Within PBE0-D3(BJ), the gas-phase reaction Pt(MeCp)Me3 + NH3 → PtMe3(NH2) + MeCpH (remark: not checked against measurements; the saddle lies below the separated products; the barrier from the reactants' complex may be much higher) is found to have a single-step enthalpy barrier at 298 K from separated reactants of 107.5 kJ/mol and an Eyring activation entropy of one step at 298 K and 1 bar, with separated reactants as reference of -164 J/(mol K).